First-principles data

[r2SCAN on HSE06 geometries] tetragonal SrTiO₃, Os on the Ti site, charge +1, spin 3/2, about C1 symmetry, nucleus: Ti with 6 O at 1.87 to 2.04 Å, 3.93 Å from the atom with the most spin, mean of 3 alike (remark: hardly checked against measurements for such a metal; some of the distortion may be the host's own; in a test radical the isotropic part was over 25% off the all-electron value): ⁴⁷Ti isotropic hyperfine coupling constant = 0.67 MHz, ⁴⁷Ti anisotropic hyperfine coupling b (A∥ = a + 2b) = -0.08 MHz
[PBEsol on HSE06 geometries] rutile TiO2 (P42/mnm), Mo on Ti's site, charge 0, spin 1, about C2h symmetry, nucleus: Ti with 6 O at 1.93 to 2.00 Å, 3.59 Å from the atom with the most spin, mean of 2 alike (remark: hardly checked against measurements for such a metal): ⁴⁷Ti isotropic hyperfine coupling constant = -2.13 MHz, ⁴⁷Ti anisotropic hyperfine coupling b (A∥ = a + 2b) = -0.35 MHz
[DFT-HSE06] monoclinic ZrO₂, La–Ti complex (La_{Zr}–Ti_{Zr}), charge 0, spin 1/2, about C1 symmetry, nucleus: Ti with 6 O at 1.85 to 2.14 Å, part of the defect, 2.89 Å from the atom with the most spin (remark: transition-metal guests' couplings missed their lab check; a lower, rearranged state exists): ⁴⁷Ti isotropic hyperfine coupling constant = 1.69 MHz, ⁴⁷Ti anisotropic hyperfine coupling b (A∥ = a + 2b) = -0.14 MHz